Within PBEsol ΔSCF on r2SCAN+rVV10 geometries, an I atom (bonded to Hf) of intact adsorbed HfI4 on a-Si2N2O with 1.7 NH2/nm², 3.4 OH/nm² and 3.4 NH/nm² (coverage 0.85 per nm²) (remark: not checked against measurements; one small patch, and a learned potential made the glass; the surface is metastable, as it has a lower form; a bond of the surface opens) is found to have a core-level I 3d5/2 binding-energy shift (relative to I bonded to Hf in gaseous HfI4) of -3.14 eV.
Within HSE06 ΔSCF on r2SCAN+rVV10 geometries, an I atom (no bond to the surface; accepting 2 H bonds from N) of reacted SiH2I2 (split into H2ISi (on N) and I (with no bond to the surface)) on NH2/H-terminated Si(100)-(2×1) (one of each per dimer, all NH2 on the same side of the dimer row) (coverage 0.85 per nm²) (remark: not checked against measurements; other products may be lower) is found to have a core-level I 3d5/2 binding-energy shift (relative to I bonded to Si in gaseous SiH2I2) of -4.28 eV.
An I atom (in I3Ti; bonded to Ti, and to 2 Hf of the surface) of reacted TiI4 (split into I3Ti (on Hf and O) and I (on Hf)) on bare monoclinic-phase HfO2 (-111) substrate (coverage 0.76 per nm²) was studied in HSE06 ΔSCF on r2SCAN+rVV10 geometries (remark: not checked against measurements; other products may be lower), where its core-level I 3d5/2 binding-energy shift (relative to I bonded to Ti in gaseous titanium tetraiodide) equals -1.37 eV.
Within PBEsol ΔSCF on r2SCAN+rVV10 geometries, an I atom (bonded to Hf) of intact adsorbed HfI4 on bare anatase TiO2(101) (coverage 0.86 per nm²) (remark: not checked against measurements) is found to have a core-level I 3d5/2 binding-energy shift (relative to I bonded to Hf in gaseous HfI4) of -2.50 eV.
An I atom (bonded to Hf, and to Ge of the surface; I-Hf 2.86 Å, I-surface Ge 2.92 Å; one of 2 alike) of intact adsorbed HfI4 on bare Ge(100) slab with p(2×2) dimer buckling (coverage 0.78 per nm²) was studied in r2SCAN ΔSCF on r2SCAN+rVV10 geometries (remark: not checked against measurements), where its core-level I 3d5/2 binding-energy shift (relative to I bonded to Hf in gaseous HfI4) equals -1.55 eV, its initial-state part of the I 3d5/2 shift (relative to I bonded to Hf in gaseous HfI4) equals 0.46 eV and its final-state (screening) part of the I 3d5/2 shift (relative to I bonded to Hf in gaseous HfI4) equals -2.01 eV.
An I atom (bonded to Hf, and to 3 Co of the surface) of intact adsorbed HfI4 on clean (0001) surface of cobalt (coverage 1.19 per nm²) was studied in PBEsol ΔSCF on r2SCAN+rVV10 geometries (remark: not checked against measurements), where its core-level I 3d5/2 binding-energy shift (relative to I bonded to Hf in gaseous HfI4, after adding the adsorbate-free surface's work function) equals -1.21 eV.